crystal  case  theory  remark  upper-bound log10 k(p→∞) at 200 °C, with k in s⁻¹  upper-bound log10 k(p→∞) at 300 °C, with k in s⁻¹  upper-bound log10 k(p→∞) at 400 °C, with k in s⁻¹
gas-phase reaction SiMe3(hmds) → SiMe3 + hmds  hmds: bis(trimethylsilyl)amido  a collision-limit estimate on CCSD(T)//PBE0-D3(BJ)  not checked against measurements  -28.7  -19.9  -13.7
gas-phase reaction AlBr3(NMe3) → AlBr3 + NMe3  -  a collision-limit estimate on ωB97M-V//PBE0-D3(BJ)  not checked against measurements  -0.6  2.8  5.2
gas-phase reaction Co(CO)2(NO)(py) → Co(CO)(NO)(py) + CO  py: pyridine  a collision-limit estimate on PBE0-D3(BJ)  not checked against measurements; the functionals disagree widely  4.4  6.8  8.5
gas-phase reaction WCl(NH2)5 → W(NH2)5 + Cl  -  a collision-limit estimate on ωB97M-V//PBE0-D3(BJ)  not checked against measurements  -10.3  -5.4  -1.9
gas-phase reaction PH2(hmds) → PH2 + hmds  hmds: bis(trimethylsilyl)amido  a collision-limit estimate on r2SCAN-D4//PBE0-D3(BJ)  not checked against measurements  -13.5  -7.8  -3.7
gas-phase reaction ZnMe(tBu) → ZnMe + tBu  -  a collision-limit estimate on CCSD(T)//PBE0-D3(BJ)  not checked against measurements  -10.7  -5.5  -1.8
gas-phase reaction SbCl2(OiPr) → SbCl2 + OiPr  -  a collision-limit estimate on PBE0-D3(BJ)  not checked against measurements  -13.1  -7.3  -3.3
gas-phase reaction GeCl2(py) → GeCl2 + pyridine  py: pyridine  a collision-limit estimate on ωB97M(2)//PBE0-D3(BJ)  not checked against measurements  7.5  9.3  10.7
gas-phase reaction GeH3(tBu) → GeH3 + tBu  -  a collision-limit estimate on ωB97M(2)//PBE0-D3(BJ)  not checked against measurements  -13.4  -7.7  -3.7
the gas-phase reaction BiCl → Bi + Cl  -  a collision-limit estimate on ωB97M(2)//PBE0-D3(BJ)  not checked against measurements; spin-orbit coupling is treated only roughly  -17.2  -11.6  -7.6
the gas-phase reaction W(CO)5(N2) → W(CO)5 + N2  -  a collision-limit estimate on ωB97M(2)//PBE0-D3(BJ)  not checked against measurements  6.3  8.2  9.6
gas-phase reaction NbBr2 → NbBr + Br  -  a collision-limit estimate on PBE0-D3(BJ)  not checked against measurements  -30.1  -22.1  -16.4